Simulation summary

Formula; Case; Theory; Remark; Ea [eV]; Backward activation energy from the adsorbed product complex [eV]
a-SiO2 (4.1 OH/nm²); "reaction O-H* + O-BF2* → (O)2BF* + HF (later ligand exchange; following O-H* + BF3 → O-BF2* + HF; the grafted B is bonded to one O and one OH of the surface), 1.45 nm² cell"; HSE06-D3(BJ)//r2SCAN+rVV10 with a CCSD(T) cluster correction; "r2SCAN+rVV10 missed its lab check on barriers; one patch of a glass that a learned potential made"; 1.16; 0.67